{"compound": "Cd4SSeTe2", "space_group": "No. 6", "method": "LDA", "calculated min. direct gap [eV]": 0.467}